Calculated properties

Within PBEsol+DMFT, TaPd2Al [P4/mmm] is found to have a largest lasting moment of a d shell in the paramagnet of 0.011 μB, a largest instantaneous moment of a d shell of 0.746 μB and a mass enhancement of the quasiparticles of 1.010.
Within PBEsol+DMFT, full-Heusler FeCo2Ge (+1.6% strain applied along the [111] axis) is found to have a largest lasting moment of a d shell in the paramagnet of 2.581 μB and a largest instantaneous moment of a d shell of 2.767 μB.
Within PBEsol+DMFT, IrRu2 [I4/mmm] is found to have a largest lasting moment of a d shell in the paramagnet of 0.129 μB, a largest instantaneous moment of a d shell of 1.585 μB and a mass enhancement of the quasiparticles of 1.145.
Within PBEsol+DMFT, ScRhAu2 [I4/mmm] is found to have a largest lasting moment of a d shell in the paramagnet of 0.035 μB, a largest instantaneous moment of a d shell of 1.133 μB and a mass enhancement of the quasiparticles of 1.066.
Within PBEsol+DMFT, Ni2AgGa2 [P-3m1] (with the lattice vectors of Pt2AgGa2) is found to have a largest lasting moment of a d shell in the paramagnet of 0.088 μB, a largest instantaneous moment of a d shell of 0.993 μB and a mass enhancement of the quasiparticles of 1.384.
Within PBEsol+DMFT, Mn2GaC [C2/m] is found to have a largest lasting moment of a d shell in the paramagnet of 1.645 μB, a largest instantaneous moment of a d shell of 2.455 μB and a mass enhancement of the quasiparticles of 4.010.
Cu3InFe2S6 [C2] was studied in PBEsol+DMFT (remark: not the ground state), where its largest lasting moment of a d shell in the paramagnet equals 2.878 μB and its largest instantaneous moment of a d shell equals 3.064 μB.
Rh2CdMg3 [Cmmm] was studied in PBEsol+DMFT, where its largest lasting moment of a d shell in the paramagnet equals 0.063 μB, its largest instantaneous moment of a d shell equals 0.957 μB and its mass enhancement of the quasiparticles equals 1.079.